a-InGaZnO (In:Ga:Zn = 4:2:3) with one O atom replaced by Cl (O site with Zn–O = 2.08 Å and In–O = 2.11, 2.18, 2.21 Å before defect formation) was studied in hybrid DFT (HSE06) (remark: a learned potential made the glass; not checked against measurements; one site in one model), where its Fermi level, counted upwards from the conduction band minimum, at which the ion takes two electrons and parts into a neutral O vacancy and a distant ion (charge +1) equals 0.52 eV.
chlorine incorporated in place of oxygen in an amorphous Ga-Zn-O network (Ga-to-Zn ratio of 2 to 1) (at an O site with original Ga–O bond lengths of 1.86, 1.92 and 2.02 Å) was studied in DFT (r2SCAN) (remark: a learned potential made the glass; not checked against measurements; one site in one model), where its Fermi level, counted upwards from the conduction band minimum, at which the ion takes two electrons and parts into a neutral O vacancy and a distant ion (charge +1) equals 0.89 eV.
F_O in a-In2O3 (at the oxygen site with four indium nearest neighbours at 2.06, 2.13, 2.21 and 2.44 Å prior to defect formation) was studied in DFT (r2SCAN) (remark: a learned potential made the glass; not checked against measurements; one site in one model), where its Fermi level, counted upwards from the conduction band minimum, at which the ion takes two electrons and parts into a neutral O vacancy and a distant ion (charge +1) equals 0.71 eV.
Within DFT (r2SCAN), chlorine incorporated in place of oxygen in an amorphous In-Zn-O network (In-to-Zn ratio of 1 to 5) (on a fourfold-coordinated O site with Zn (1.96, 1.98, 2.00 Å) and In (2.23 Å) neighbors in the pristine host) (remark: a learned potential made the glass; not checked against measurements; one site in one model) is found to have a Fermi level, counted upwards from the conduction band minimum, at which the ion takes two electrons and parts into a neutral O vacancy and a distant ion (charge +1) of 1.02 eV.